DFT results

According to r2SCAN+rVV10, a-Hf0.5La0.39Al0.11O1.43N0.214 (remark: a learned potential made the glass) has a clamped-ion relative permittivity of 4.50 and an ε_s of 23.7.
According to r2SCAN+rVV10, amorphous Si60La40 oxide (remark: a learned potential made the glass) has an average La Born effective charge Z* of 4.01 e, an average O Born effective charge Z* of -1.96 e and an average Si Born effective charge Z* of 3.22 e.
At the r2SCAN with HSE06's shift level, a-(HfO2)0.67(TiO2)0.33 (remark: a learned potential made the glass) shows a computed Tauc gap energy E_T of 4.284 eV and a refractive index (633 nm) of 2.188.
At the r2SCAN+rVV10 level, amorphous Zn46Mg28Hf21In5 oxide (remark: a learned potential made the glass) shows a harmonic specific heat at 100 K of 0.188 kJ/(kg K), a harmonic specific heat at 150 K of 0.279 kJ/(kg K), a harmonic specific heat at 200 K of 0.348 kJ/(kg K), a harmonic specific heat at 250 K of 0.399 kJ/(kg K), a harmonic specific heat at 300 K of 0.436 kJ/(kg K) and a harmonic specific heat at 400 K of 0.481 kJ/(kg K).
According to r2SCAN with HSE06's shift, a-(Al2O3)0.481(HfO2)0.519 (remark: a learned potential made the glass) has a computed Tauc gap energy E_T of 5.788 eV and a refractive index (633 nm) of 1.850.
At the r²SCAN level, a-Ni76Mo14N10 (remark: a learned potential made the glass; some cells are partly ordered) shows a harmonic specific heat at 500 K of 0.402 kJ/(kg K) and a harmonic specific heat at 600 K of 0.407 kJ/(kg K).
According to r²SCAN, amorphous B32Ti30Ta23W15 (remark: a learned potential made the glass) has a mass per unit volume of 10.6 g/cm^3.
According to r2SCAN with HSE06's shift, a-(ZrO2)0.62(HfO2)0.174(Y2O3)0.087(TiO2)0.12 (remark: a learned potential made the glass) has a computed Tauc gap energy E_T of 4.627 eV and a refractive index (633 nm) of 2.186.
According to r2SCAN+rVV10, a-(In2O3)0.29(ZnO)0.465(SnO2)0.245 (remark: a learned potential made the glass) has a clamped-ion relative permittivity of 4.41 and an ε_s of 15.6.